In3Ga5Sb5As3 (space group Pmm2), +0.5% biaxial strain parallel to (100) by GGA-PBEsol => strain energy 0.433 meV/atom, direction-averaged in-plane stress σ_ip (positive for tension) 0.544 GPa
Ba2Ge2AsP3 (space group C2), -0.8% uniaxial strain along [001] by GGA-PBEsol => strain energy 0.384 meV/atom, axial stress under uniaxial loading (tensile positive) -0.579 GPa
C12H8O4S4 (space group C2221), -1.2% biaxial strain in the (001) plane by r²SCAN+D3(BJ) => strain energy 0.720 meV/atom, direction-averaged in-plane stress σ_ip (positive for tension) -0.951 GPa
K4WO5 (space group I4), +2% biaxial strain parallel to (110) by PBEsol+D3(BJ)-ATM => strain energy 2.737 meV/atom, direction-averaged in-plane stress σ_ip (positive for tension) 1.233 GPa
RhPdAs (space group P-62m), +1% [0001] uniaxial strain by PET-OMAD-S (machine-learned potential) => strain energy 0.417 meV/atom, axial stress under uniaxial loading (tensile positive) 0.940 GPa
V (space group Im-3m), +1.5% uniaxial strain along [111] by MEAM (force field) => strain energy 1.246 meV/atom, axial stress under uniaxial loading (tensile positive) 1.959 GPa
KO (potassium peroxide) (space group Cmce), -0.75% [100] uniaxial strain by r²SCAN => strain energy 0.221 meV/atom, axial stress under uniaxial loading (tensile positive) -0.402 GPa
MgScAlTe4 (space group I-4), -1% uniaxial strain along [110] by SevenNet-0 (machine-learned potential) => strain energy 0.378 meV/atom, axial stress under uniaxial loading (tensile positive) -0.346 GPa